a collision-limit estimate on ωB97M(2)//PBE0-D3(BJ) predicts that the gas-phase reaction [Zn(Me-amd)2]2 → 2 Zn(Me-amd)2 (Me-amd: N,N'-dimethylacetamidinato) (remark: not checked against measurements) has a log10 of an upper bound on the high-pressure rate constant in s⁻¹ (200 °C) of 5.3, a log10 of an upper bound on the high-pressure rate constant in s⁻¹ (300 °C) of 7.9 and a log10 of an upper bound on the high-pressure rate constant in s⁻¹ (400 °C) of 9.8.
rev-vdW-DF2 predicts that CH3C adsorbed on Al-terminated NiAl(100) (remark: this method missed its lab check; some starts fell apart, so it may be short-lived) has a formation energy (against CH4(g) and H2(g)) of 1.39 eV.
HISS gives an interstitial O atom close to the interface of a-Al₂O₃ with bixbyite-type In₂O₃(001) (7.5 Å into the bixbyite In2O3 from interface 1, bonded to 1 In + 2 O at charge +2, bonded to 4 In at charge -2, Fermi level at the VBM of bixbyite In2O3, against O2 molecules) (remark: one site in one model; not checked against measurements) a formation energy (charge +1) of 0.08 eV and a formation energy (charge 0) of 1.61 eV.
r2SCAN+rVV10//rev-vdW-DF2 predicts that the reaction SiHCl3* → SiCl3* + H* on Si-terminated Mo3Si(110) precovered with 14.8 F per nm² (1.35 nm² cell) (remark: the same calculation in rev-vdW-DF2 missed its lab check on clean surfaces' barriers; the layer has a lower arrangement that the search missed; the surface itself rearranges; counts from the reactant's rearranged layer; the top may be too high, as its layer is in a higher form than the reactant's; may include a further rebuilding of the surface; the barrier may be too low, as DFT didn't follow the whole path) has an energy of the transition state relative to the gas-phase reactant of 0.85 eV.
r2SCAN+rVV10 predicts that a missing W atom near the interface between an amorphous Al₂O₃ overlayer and monolayer WSe₂ (in monolayer WSe₂, 3.2 Å from interface 2, coordinated by 6 Se) (remark: one site in one model; the same calculation in HSE06 missed its lab check) has an effective correlation energy U (charge +1) of 0.34 eV.
TASK predicts that near-interface H interstitial in Si₂N₂O/Si(001) (4.5 Å deep in the amorphous Si₂N₂O measured from interface #2, number of N bonds 1 for charge +1 e and 1 for charge -1 e) (remark: one site in one model; one charge is only metastable; its depth differs with its charge; the same calculation in HSE06 missed its lab check) has a transition level above valence band of Si (+1/0) of 3.93 eV.
r2SCAN+rVV10 gives the band of the antisymmetric Si-O stretch of O bonded to La and two Si (one mode per cell) at the reacting site after the step La-O-H* + Hf(NMe2)4 → La-O-Hf(NMe2)3* + HNMe2 (earlier: LaCp3 binds at O-H and loses Cp as CpH, then H2O replaces the grafted group's Cp with OH, releasing CpH (twice)) on α-cristobalite SiO2(101) with 4.9 single silanols per nm² (1.6 nm² cell) (remark: not checked against measurements; other bonds also changed, which the equation doesn't show; the product may have lower forms) an infrared intensity (per cell, field normal to the surface) of 150 km/mol.
r2SCAN+rVV10//rev-vdW-DF2 gives the reaction SiH2Cl2* → SiHCl2* + H* on Si-terminated MnP-type RhSi(011) (axes b < a < c) precovered with 4.4 CH2CHCH2 per nm² (1.58 nm² cell) (remark: not checked against measurements; the layer rearranges into a higher form than its reference, and a lower one may exist) a reaction energy (each species adsorbed separately) of -0.67 eV.
harmonic transition-state theory on RPBE//rev-vdW-DF2 predicts that the reaction Ru(C2H5)Cp(CO)2* + O* → Ru(C2H5)Cp(CO)* + CO2* on Ru(10-11) (remark: the saddle is only one stage's, and another may be higher; the barrier may be far too high, as the path may not begin at the reactant's lowest pose; DFT didn't follow the whole path) has a log10 of the forward rate constant in s⁻¹ (200 °C, per site at unit coverages) of -5.0, a log10 of the forward rate constant in s⁻¹ (300 °C, per site at unit coverages) of -1.9 and a log10 of the forward rate constant in s⁻¹ (400 °C, per site at unit coverages) of 0.3.
rev-vdW-DF2 predicts that one Na atom adsorbed on clean p(2×2)-reconstructed Ge(100) with asymmetric dimers (remark: the same calculation in r2SCAN+rVV10 missed its lab check on metal adatoms; it lies within the top layers, so is no ordinary adatom) has an adsorption energy from the free atom (negative if bound) of -1.838 eV.
PBEsol (partly with r2SCAN force constants) + T-matrix gives a bismuth atom occupying an aluminum lattice site in wurtzite AlN (P6$_3$mc) (charge state +2) (remark: not checked against measurements; the defect's scattering is probably a little low; a charged defect's resonance can depend on the cell's size; from a small supercell, whose images affect the defect strongly) a lowest resonant phonon-scattering frequency (sharp or broad, from the scattering phase shifts) of 2.9 THz.
HSE06 on r2SCAN geometries predicts that an O atom (bonded to 2 In, 1 Ga and 1 Zn; 3.51 Å from the defect) at an O vacancy (charge 0; the missing O was bonded to 2 In and 2 Zn; nearest metals Zn at 1.5 Å, In at 1.9 Å, In at 2.3 Å, Zn at 2.3 Å and Zn at 3.5 Å) in amorphous mixed oxide of indium, gallium and zinc in the atomic proportions 3:1:1 (remark: such values missed their lab check; a learned potential made the glass; it may ionize in a larger cell) has a quadrupole coupling C_Q of ¹⁷O of -1.31 MHz.